Simulation summary

Q: What does DFT-r2SCAN give for PtRe/ZrO2 (remark: a learned potential made the glass; this method failed a lab check: effective work function on HfO₂)?
A: The effective work function of the metal on the dielectric is 4.60 eV.

Task: estimate the DFT-r2SCAN result for the (20-21) surface of Zr3W2GaC4 [P63/mmc].
Answer: surface energy per unit area 2.48 J/m²

Q: What does r²SCAN+rVV10 with HSE06 band edges give for P42/mnm ZnF2(110) on R-3m SrCN2(01-12), fit 2?
A: The valence band offset ΔE_v (positive if lower in SrCN2) is -3.68 eV and the conduction band offset ΔE_c (positive if lower in SrCN2) is -1.94 eV.

Q: What does r²SCAN+rVV10 give for Fm-3m LiF(100)/P-3m1 Nd2O3(0001)?
A: The separation work is 0.486 J/m², the d_min (film–substrate) is 2.05 angstrom and the dipole potential step across the interface is -0.516 eV.

Q: What does DFT-r2SCAN give for Sc3InO [P63/mmc]?
A: The density is 5.01 g/cm3, the signed distance to the hull of all other phases (positive above) is -22 meV atom⁻¹, the cohesive energy per atom is 5.08 eV atom⁻¹ and the DOS(E_F) is 0.59 per eV per atom.

Task: estimate the DFT-r2SCAN result for Sb3Hf/ZrO2 (remark: a learned potential made the glass).
Answer: vacuum work function of the separated metal slab 4.05 eV and work per unit area to separate the interface without relaxation 1.36 J/m²

Task: estimate the r²SCAN+rVV10 with HSE06 band edges result for P63/mmc MoTe2(0001) on top of P42/mmc PtS(110), lattice match 3.
Answer: valence band offset ΔE_v (positive if lower in PtS) 0.202 eV and conduction band offset ΔE_c (positive if lower in PtS) -0.156 eV

Task: estimate the DFT-r2SCAN result for the α-FeSi2/BP(001) metal-semiconductor junction.
Answer: interface energy E_int 2.41 J/m²

Task: estimate the r²SCAN+rVV10 result for Pca21 ZrO2(100)/P-31m SrSb2O6(10-12).
Answer: separation work 1.46 J/m², d_min (film–substrate) 2.02 angstrom and dipole potential step across the interface -0.788 eV

Q: What does DFT-r2SCAN give for HfRuRhIn [F-43m]?
A: The average volume per atom is 16.5 Å³/atom.

Task: estimate the r²SCAN+rVV10 result for P21/m ZrTe3(001)/P-4m2 InGaAs2(100) [zincblende (110)].
Answer: d_min (film–substrate) 3.26 angstrom and dipole potential step across the interface -0.113 eV

Q: What does r²SCAN+rVV10 give for Fm-3m Cu(111)/C2/c Li3TaO4(001) (remark: this method failed a lab check: work of separation)?
A: The separation work is 0.763 J/m².